Calculated properties

With PBE, we obtain for TiWCN (R3m) a formation energy from the elements of -0.69 eV/atom.
Calculations on AuAg9In2 (P4/mmm) with MACE-MPA-0 (machine-learned potential) yield a formation energy from the elements of -0.05 eV/atom.